## Sc3Pd2Zn in P4/mmm, (110) surface, 7.0 Å film
HSEsol results
theoretical band gap: 0.00 eV

## MnFe5CoNi in Immm, neutral H interstitial, 32-atom cell
r2SCAN+rVV10 results
D(E) averaged from about 0.4 eV below to about 0.4 eV above EF: 0.653 states/eV per atom
spin polarisation in the vicinity of the Fermi level: -46.13 %
total magnetization of the cell: 77.49 μ_B
maximum local spin moment: 3.047 μ_B

## cubic TaIrCo4 in F-43m, Zn incorporated on the Co sublattice (Zn_Co), site fraction 1/16
PBEsol results
D(E) averaged from about 0.4 eV below to about 0.4 eV above EF: 1.289 states/eV per atom
spin polarisation in the vicinity of the Fermi level: -44.34 %
total magnetization of the cell: 18.48 μ_B
maximum local spin moment: 1.299 μ_B

## tetragonal YGa2Sb in P4/mmm, Bi incorporated on the Sb sublattice (Bi_Sb), site fraction 1/8
PET-OMAD-S (machine-learned potential) results
ΔE_sub: 0.31 eV

## TiTaMoRh in F-43m, (110) surface, 11.1 Å film
r2SCAN results
WF: 4.58 eV

## Sc2AsS in R-3m, (11-20) surface, 9.3 Å film
r2SCAN results
nearest-neighbor distance averaged over all atoms: 2.583 angstrom
separation of the film's two opposite outermost atomic planes: 7.952 angstrom
shortest interatomic contact: 2.491 angstrom

## TiAlN in I-4m2, (100) surface, 6.2 Å film
rMS-RPBEl results
remark: doubtful: it includes the strain energy of another functional's geometry
surface energy per unit area: 0.98 J/m2

## hexagonal MgIrGe in P-62m, In incorporated on the Ge sublattice (In_Ge) (next to 3 Ir and 6 Mg), site fraction 1/9
r2SCAN results
unit-cell edge length a: 6.671 angstrom
c lattice constant: 3.769 angstrom
average bond length at the dopant site (9 nearest neighbors): 2.776 angstrom
change in average atomic volume: 1.579 %

## monoclinic MgZn2SSe2 in Cm, Te incorporated on the Se sublattice (Te_Se) (site 3 of 4), site fraction 1/8
r2SCAN50 results
theoretical largest gap near EF: 5.122 eV
theoretical energy gap between occupied and unoccupied states: 5.122 eV

## tetragonal ScRuIn in I4mm
PET-OMat-S (machine-learned potential) results
remark: without LO-TO splitting
highest Γ-point phonon frequency: 264 1/cm

## Mg2Pb4Se5I in P2/m, close pair
r2SCAN+SOC results
remark: doubtful: the cells may differ in a second way, such as a distortion that only some of them made, so their differences needn't come from the stated change
E_int of the pair (< 0 for attraction): -0.212 eV

## monoclinic Fe2PtPd in P2/m, Mo incorporated on the Fe sublattice (Mo_Fe) (site 1 of 3), site fraction 1/16
r2SCAN results
remark: doubtful
D(E) averaged from about 0.4 eV below to about 0.4 eV above EF: 0.597 states/eV per atom
spin polarisation in the vicinity of the Fermi level: -41.93 %
total magnetization of the cell: 50.56 μ_B
maximum local spin moment: 3.210 μ_B

## tetragonal TaNi2Al5(100) surface in I4/mmm, 3.9 Å thick film
HSE06 results
WF: 4.37 eV

## orthorhombic CuCo6Pd in Amm2
PET-OMat-S (machine-learned potential) results
V/N: 11.6 Å³ per atom

## tetragonal LaCu2BiO2Te2 in P4mm, neutral Te vacancy (V_Te) (site 2 of 2), vs. pure elements, 32 atoms/cell
MACE-MPA-0 (machine-learned potential) results
defect formation enthalpy ΔHf: 2.39 eV

## MgZrRhNi in F-43m, neutral Rh-on-Zr antisite, 32-atom cell
AM05 results
D(E) averaged from about 0.4 eV below to about 0.4 eV above EF: 0.680 states/eV per atom

## FeSeS in P21/c, (010) surface, 11.0 Å film
TASK results
E_vac − E_VBM: 4.67 eV

## Cd5SSe4 in I-4m2, (100) surface, 4.3 Å film
HISS results
theoretical band gap: 3.12 eV

## orthorhombic Zn3S2Te in Imm2, neutral Zn vacancy (V_Zn) (next to 3 S and 1 Te), 30-atom host supercell
EV93 results
remark: doubtful
total magnetization of the cell: 0.385 μ_B
maximum local spin moment: 0.074 μ_B

## InTe in Fm-3m, Sn substituting for In, 1 in 16
HISS results
D(E) averaged from about 0.4 eV below to about 0.4 eV above EF: 0.377 states/eV per atom

## orthorhombic Mg6Pd5Sn in Immm
HISS results
D(E) averaged from about 0.4 eV below to about 0.4 eV above EF: 0.257 states/eV per atom

## rhombohedral ordered ZnS0.125Te0.875 in R3m, neutral Te vacancy (V_Te) (site 6 of 7), vs. pure elements, 48 atoms/cell
HSE06 results
remark: doubtful: the cells may differ in a second way, such as a distortion that only some of them made, so their differences needn't come from the stated change
defect formation enthalpy ΔHf: 3.28 eV

## monoclinic ordered YAgSe0.25S0.75Te in Cm
PBEsol results
formation energy per atom: -1.15 eV atom⁻¹

## cubic PtCuAl2 in Fm-3m, neutral Pt-on-Al antisite (Pt_Al), 32-atom host supercell
r2SCAN results
D(E) averaged from about 0.4 eV below to about 0.4 eV above EF: 0.250 states/eV per atom

## SrCoN2 in Cmce
r2SCAN results
ρ_calc: 5.228 g/cc
nearest-neighbor distance averaged over all atoms: 1.952 angstrom
unit-cell edge length a: 5.504 angstrom
b-axis lattice constant: 11.01 angstrom
c lattice constant: 7.319 angstrom
mean interatomic distance between cobalt and its 4 nearest neighbouring atoms: 1.796 angstrom

## monoclinic Cs3IrF6 in C2/m, neutral native F interstitial (F_i), 30-atom host supercell
HSE03 results
theoretical largest gap near EF: 2.505 eV
theoretical energy gap between occupied and unoccupied states: 0.345 eV
total magnetization of the cell: 1 μ_B

## Li5CuO4 in P-1, (100) surface, 9.9 Å film
HSE06 results
nearest-neighbor distance averaged over all atoms: 1.867 angstrom
separation of the film's two opposite outermost atomic planes: 8.469 angstrom
shortest interatomic contact: 1.796 angstrom

## RaSr3S4 in Cmmm, neutral Sr interstitial, 32-atom cell, from the pure elements
r2SCAN results
defect formation enthalpy ΔHf: 4.18 eV

## monoclinic Zr4Pt2NiPd in Pm
r2SCAN results
V/N: 18.5 Å³ per atom

## Y2HfGa2 in P4/mbm, (100) surface, 7.3 Å film
r2SCAN results
theoretical band gap: 0.00 eV

## Ta3Mo in Fm-3m
vdW-DF3-opt2 results
D(E) averaged from about 0.2 eV below to about 0.2 eV above EF: 1.088 states/eV per atom
mean Fermi velocity ⟨vF⟩: 6.015 10⁵ m/s

## hexagonal Y3FeAl3Sn2(10-10) surface in P-62m, 12.4 Å thick film
HSEsol results
theoretical band gap: 0.00 eV